DFT results

At the DFT (r2SCAN) level, Ta3MoCo2B4 [Pmm2] (partner: sapphire(0001)) shows a work of adhesion on sapphire(0001) (r2SCAN) of 3.00 J m⁻² and a W_ad/W_coh on α-Al2O3(0001) (r2SCAN) of 0.36. According to DFT (r2SCAN), Be on GaP(110) has a γ_int of 1.81 J m⁻². According to r2SCAN+rVV10, a BaMoO3(100)/molybdenum diphosphide (111) junction has a work of separation of 1.91 J m⁻², a shortest nearest-neighbor distance across the interface of 2.06 Å and a ΔΦ (film relative to the substrate) of -1.83 eV. According to r2SCAN+rVV10 with HSE06 band edges, TiIr3(110)/aluminum phosphide (110) (remark: this method failed a lab check: a barrier's change between two metals on one substrate) has an n-type barrier height of 0.796 eV and a p-type barrier height of 1.47 eV. At the r2SCAN+rVV10 with HSE06 band edges level, a film of barium telluride (100) on strontium selenide (100) shows a valence band offset ΔE_v (positive if lower in the substrate) of 0.544 eV and a conduction band offset ΔE_c (positive if lower in the substrate) of -0.352 eV. At the r2SCAN+rVV10 level, a germanium(110)/silver gallium sulfide (101) junction shows a work of separation of 1.06 J m⁻², a shortest nearest-neighbor distance across the interface of 2.33 Å and an interface dipole barrier of -0.283 eV. According to r2SCAN+rVV10, a niobium carbide (100)/aluminum antimonide (110) junction, coincidence cell 2 (remark: this method failed a lab check: work of separation) has a work of separation of 0.854 J m⁻². At the r2SCAN+rVV10 level, a Ti5Al2C3(0001)/strontium oxide (100) junction (remark: this method failed a lab check: work of separation) shows a work of separation of 0.823 J m⁻². According to r2SCAN+rVV10, an iridium(100)/Nb3Au(100) junction, coincidence cell 2 has a work of separation of 5.86 J m⁻², a shortest nearest-neighbor distance across the interface of 2.61 Å and a ΔΦ (film relative to the substrate) of 1.22 eV. At the r2SCAN+rVV10 level, a sodium bromide (100)/lanthanum fluoride selenide (10-10) junction shows a work of separation of 0.550 J m⁻², a shortest nearest-neighbor distance across the interface of 2.10 Å and an interface dipole barrier of 0.236 eV. According to r2SCAN+rVV10 with HSE06 band edges, Ba2Nb5O9(001)/lithium iodide (100) (remark: this method failed a lab check: a barrier's change between two metals on one substrate) has an n-type barrier height of 3.87 eV and a p-type barrier height of 1.10 eV. According to r2SCAN+rVV10, a molybdenum(110)/silicon disulfide (010) junction has a shortest nearest-neighbor distance across the interface of 2.43 Å and an interface dipole barrier of 0.232 eV. According to r2SCAN+rVV10, an osmium(10-11)/hexagonal gallium nitride (10-10) junction has a shortest nearest-neighbor distance across the interface of 2.04 Å and an interface dipole barrier of 0.905 eV. According to r2SCAN+rVV10 with HSE06 band edges, cobalt disilicide (111)/tetragonal zirconia(101) (remark: this method failed a lab check: a barrier's change between two metals on one substrate) has an n-type barrier height of 1.40 eV and a p-type barrier height of 4.29 eV. At the r2SCAN+rVV10 with HSE06 band edges level, indium(101)/CaCd2P2(0001) (remark: this method failed a lab check: a barrier's change between two metals on one substrate) shows an n-type barrier height of 1.18 eV and a p-type barrier height of 0.441 eV. At the r2SCAN+rVV10 with HSE06 band edges level, a film of SiGe(110) on germanium(110) shows a valence band offset ΔE_v (positive if lower in the substrate) of -0.454 eV and a conduction band offset ΔE_c (positive if lower in the substrate) of -0.116 eV. According to r2SCAN+rVV10, a hafnium nitride (100)/cubic zinc sulfide (110) junction (remark: this method failed a lab check: work of separation) has a work of separation of 1.18 J m⁻². At the r2SCAN+rVV10 level, a potassium chloride (100)/sodium sulfide (110) junction shows a work of separation of 0.464 J m⁻², a shortest nearest-neighbor distance across the interface of 2.88 Å and an interface dipole barrier of -0.779 eV. At the r2SCAN+rVV10 with HSE06 band edges level, a film of sodium chloride (100) on Rb2PtS2(011), coincidence cell 3 shows a valence band offset ΔE_v (positive if lower in the substrate) of -3.80 eV and a conduction band offset ΔE_c (positive if lower in the substrate) of 0.471 eV. According to r2SCAN+rVV10, a potassium zinc fluoride (100)/calcium hydride iodide (001) junction has a work of separation of 0.371 J m⁻², a shortest nearest-neighbor distance across the interface of 3.03 Å and an interface dipole barrier of 0.836 eV. According to r2SCAN+rVV10, a platinum(111)/Nb2AlC(0001) junction has a work of separation of 6.01 J m⁻², a shortest nearest-neighbor distance across the interface of 2.53 Å and a ΔΦ (film relative to the substrate) of 1.03 eV. At the r2SCAN+rVV10 level, a lanthanum bismuthide (100)/magnesium antimonate (100) junction (remark: this method failed a lab check: work of separation) shows a work of separation of 2.08 J m⁻². At the DFT (r2SCAN) level, a platinum contact to zinc sulfide (110) shows a γ_int of 1.00 J m⁻². According to r2SCAN+rVV10, a ruthenium(0001)/platinum silicide (011) junction, coincidence cell 3 has a work of separation of 3.65 J m⁻², a shortest nearest-neighbor distance across the interface of 2.26 Å and a ΔΦ (film relative to the substrate) of 0.0257 eV.